Calculated properties

When Al-terminated D022 Al3Ti(001) with a flat, clean surface (primitive 2D unit cell of the surface) is calculated with DFT (r2SCAN) (remark: not checked against measurements), the fraction of electrons reflected into another band is 0.11. We ran DFT (r2SCAN) on fluorite NiSi2(110) with a flat, clean surface (primitive surface cell) (remark: not checked against measurements) and found that its fraction of electrons reflected into another band is 0.07. We ran DFT (r2SCAN) on hcp Ru(10-11) with a flat, clean surface (cut with its top layer 0.34 Å above the next, primitive surface cell) (remark: not checked against measurements) and found that its fraction of electrons reflected into another band is 0.51. When the clean, flat (001) facet of MnP-structured NiSi with Si termination (termination whose next layer down is (Ni) at a depth of 0.59 Å, minimal surface unit cell) is calculated with DFT (r2SCAN) (remark: not checked against measurements; the bare face reconstructs in a wider cell), the fraction of electrons reflected into another band is 0.15. When CsCl-type IrAl(110) with an ordered adlayer of one O atom per primitive surface cell (primitive 2D unit cell of the surface) is calculated with DFT (r2SCAN) (remark: not checked against measurements; the layer's order was imposed; the layer has no moiré or disorder to scatter from), the fraction of electrons reflected into another band is 0.01. We ran DFT (r2SCAN) on flat, uncovered fcc-Cu(310) surface without adsorbates (primitive 2D unit cell of the surface) (remark: not checked against measurements) and found that its fraction of electrons reflected into another band is 0.00.